1. SnO$_2$ (No. 87), -1.6% uniaxial deformation along [001]: GGA-PBE mean electron mass 0.31 electron masses [measured: unstrained SnO2 (P42/mnm): electron mass 0.3 m_e (density-of-states)]
2. YLuO3 (P3m1), -2% biaxial strain in the (0001) plane: r2SCAN meta-GGA (remark: doubtful) mean electron mass 0.58 electron masses
3. Pb$_2$Se$_2$VO$_8$Cl (No. 4), applied [010]–[100] shear of +0.75%: GGA-PBEsol (remark: doubtful) mean electron mass 2.07 electron masses
4. antifluorite K$_2$Se: DFT-LDA mean electron mass 0.30 electron masses
5. AlGaO$_3$ (No. 160), (0001) biaxial strain, ε = +1%: GGA-PBEsol mean electron mass 0.30 electron masses
6. sodalite-type Al$_6$Ca$_4$O$_{13}$, (001) biaxial strain, ε = -1%: GGA-PBE mean electron mass 0.46 electron masses
7. TiSiO4 (F-43m): LAK mean electron mass 3.97 electron masses
8. ZnCd$_2$MgO$_4$ (No. 156): GGA-PBEsol mean electron mass 0.10 electron masses
9. PbTi$_2$Ba$_3$O$_9$ (No. 65): WC mean electron mass 0.47 electron masses
10. ZrTiBa$_2$O$_6$ (No. 123), +2% [100] uniaxial strain, lateral dimensions fixed: GGA-PBEsol mean electron mass 0.60 electron masses
11. MgSr$_2$B$_2$O$_6$ (No. 12), (010) biaxial strain, ε = -0.75%: GGA-PBE mean electron mass 0.51 electron masses
12. ZnMgO$_2$ (No. 12): PBE+D3 mean electron mass 0.27 electron masses